crystal	symmetry	measured	method	result
RbAgCdSe2	Cmme	-	r2SCAN+rVV10	electron mass (along b) 0.19 m_e; electron mass (along a) 0.33 m_e; electron mass (along c) 0.37 m_e
monoclinic SiO2	#12	SiO2 (amorphous): electron mass 0.5 m_e (film, tunnelling effective mass, thermally grown thin oxide, Fowler-Nordheim tunnelling)	r2SCAN meta-GGA	electron mass (along b) 0.59 m_e; electron mass (normal to the bc plane) 0.64 m_e; electron mass (along c) 0.78 m_e
trigonal Cs2TbYS4 (cesium terbium yttrium sulfide)	#164	-	r2SCAN+rVV10	electron mass (in the ab plane) 0.48 m_e; electron mass (along c) 0.56 m_e
monoclinic K2U2O7 (potassium uranium oxide)	#14	-	r2SCAN meta-GGA	electron mass (along b) 3.5 m_e; electron mass (along c) 4.1 m_e
Ba2HgF6	Immm	-	r2SCAN meta-GGA	electron mass (along a) 0.69 m_e; electron mass (along b) 0.88 m_e; electron mass (along c) 1.0 m_e
hexagonal TlNpO2(CO3)	#194	-	r2SCAN meta-GGA	electron mass (in the ab plane) 33 m_e
trigonal LiNpI6 (lithium neptunium iodide)	#162	-	r2SCAN+rVV10	electron mass (in the ab plane) 1.7 m_e; electron mass (along c) 2.6 m_e
hexagonal Pm2O3	-	-	r2SCAN meta-GGA	electron mass (in the ab plane) 0.74 m_e; electron mass (along c) 0.98 m_e
orthorhombic YAgSnSe3 (yttrium silver tin selenide)	#63	-	r2SCAN meta-GGA	electron mass (along b) 0.32 m_e; electron mass (along a) 0.39 m_e; electron mass (along c) 0.76 m_e
KTlAg2I4	I222	-	r2SCAN+rVV10	electron mass (along c) 1.4 m_e; electron mass (along a) 1.9 m_e; electron mass (along b) 2.1 m_e
orthorhombic K3InCl4 (potassium indium chloride)	#65	-	r2SCAN+rVV10	electron mass (along c) 0.51 m_e; electron mass (along a) 0.77 m_e; electron mass (along b) 1.3 m_e
triclinic C21H21NO	#1	-	r2SCAN+rVV10	electron mass (at 6° from the normal to the bc plane) 3.0 m_e; electron mass (at 6° from c) 10 m_e; electron mass (at 6° from the normal to the ac plane) 20 m_e